Simulation summary

According to r²SCAN+U, monoclinic AlMnOF₅ (Pc) has a volume of 10.5 Å³ per atom.